DFT results

| Crystal | Symmetry | Case | Functional | Result |
|---|---|---|---|---|
| trigonal Sr2MgH6 | #164 | H self-interstitial | HSE06 | (1+/1-) transition level above the valence band 2.48 eV; (1+/1-) transition level below the conduction band 1.24 eV |
| tetragonal AgIn3P2Se2 | #115 | F substituting for Se | HSE06 | (1+/0) donor level above the valence band 0.93 eV; (1+/0) donor level below the conduction band 0.01 eV |
| orthorhombic Zn3WN4 | #31 | N-on-W antisite | HSE06 | (3+/2+) triple donor level above the valence band 1.19 eV; (3+/2+) triple donor level below the conduction band 2.65 eV; (2+/1+) double donor level above the valence band 1.62 eV; (2+/1+) double donor level below the conduction band 2.22 eV; (1+/1-) transition level above the valence band 1.67 eV; (1+/1-) transition level below the conduction band 2.17 eV |
| monoclinic TeO2 | #15 | Nb substituting for Te | DD-RSH-CAM | (1+/1-) transition level above the valence band 2.65 eV; (1+/1-) transition level below the conduction band 2.04 eV; (1-/3-) transition level above the valence band 4.17 eV; (1-/3-) transition level below the conduction band 0.52 eV |